Calculated properties

| formula | symmetry | theory | remark | computed direct band gap [eV] |
|---|---|---|---|---|
| La2PtN2 | I4/mmm | TASK | doubtful: the gap is so narrow that the bands may be crossed or inverted | 0.067 |
| BeSiSb2 | I-42d | r2SCAN | - | 1.049 |